Computed values

* Al2B2P3As(11-20) surface [P3m1], 3.5 Å thick layer: HSE06 average nearest-neighbor distance 2.036 angstrom, film thickness t from the outermost nuclear positions 2.896 angstrom, min. internuclear distance 1.847 angstrom
* Al5Co4Ir(110) surface [P4/mmm], 4.1 Å thick layer: r²SCAN average nearest-neighbor distance 2.438 angstrom, film thickness t from the outermost nuclear positions 2.185 angstrom, min. internuclear distance 2.416 angstrom
* AlGaN2(010) surface [Pna21], 6.3 Å thick layer: r²SCAN average nearest-neighbor distance 1.834 angstrom, film thickness t from the outermost nuclear positions 4.774 angstrom, min. internuclear distance 1.781 angstrom
* Zn2Mg3Sr4, (110) film, about 8 Å thick, orientation given in the ordered crystal's axes, with indium in place of the outermost zinc: GGA-PBEsol average nearest-neighbor distance 3.080 angstrom, z_max − z_min of the atomic positions 7.883 angstrom, nearest-neighbour distance from a substitution site to the rest of the slab 2.906 angstrom